Simulation summary

## strontium metagermanate (No. 2), CB electrons
r2SCAN + spin-orbit coupling results
thermoelectric power at 900 K and a carrier density of 1e+18 cm⁻³: -530 μV/K
thermoelectric power at 900 K and a carrier density of 1e+19 cm⁻³: -333 μV/K
thermoelectric power at 900 K and a carrier density of 1e+20 cm⁻³: -153 μV/K

## TbRbS2 (No. 166), CB electrons
HSE06 results
thermoelectric power at 900 K and a carrier density of 1e+18 cm⁻³: -672 μV/K
thermoelectric power at 900 K and a carrier density of 1e+19 cm⁻³: -474 μV/K
thermoelectric power at 900 K and a carrier density of 1e+20 cm⁻³: -280 μV/K
thermoelectric power at 900 K and a carrier density of 1e+21 cm⁻³: -112 μV/K

## BeMgTe2 (No. 115), holes
r2SCAN + spin-orbit coupling results
thermoelectric power at 900 K and a carrier density of 1e+18 cm⁻³: 650 μV/K
thermoelectric power at 900 K and a carrier density of 1e+19 cm⁻³: 453 μV/K
thermoelectric power at 900 K and a carrier density of 1e+20 cm⁻³: 270 μV/K
thermoelectric power at 900 K and a carrier density of 1e+21 cm⁻³: 125 μV/K

## beta-Y2Si2O7 (C2/m), holes
HSE06 + spin-orbit coupling results
thermoelectric power at 900 K and a carrier density of 1e+18 cm⁻³: 838 μV/K
thermoelectric power at 900 K and a carrier density of 1e+19 cm⁻³: 640 μV/K
thermoelectric power at 900 K and a carrier density of 1e+20 cm⁻³: 442 μV/K
thermoelectric power at 900 K and a carrier density of 1e+21 cm⁻³: 247 μV/K